Simulation summary

rev-vdW-DF2//r2SCAN+rVV10 predicts that the ligand transfer F* + AlCl(CH3)2 → Cl* + AlF(CH3)2, which hands Cl to a top Ga atom (originally bonded to 5 F) on 5-fold site on the GaF3(01-12) surface (2.01 nm² cell) (remark: not checked against measurements) has an adsorption energy before reaction (negative if bound) of -2.00 eV.
HSE predicts that an O vacancy near the interface of orthorhombic Hf0.5Zr0.5O2(100) on amorphous Al2O3 (0.7 Å into the amorphous Al2O3 from interface 1, total charge 0, reaction: the O vacancy + H2 → 2 H on its cations) (remark: one path at one site in one model; may include a change elsewhere in the stack; not checked against measurements) has an energy of the final state relative to the neutral site alone and H2 in the gas of -1.25 eV.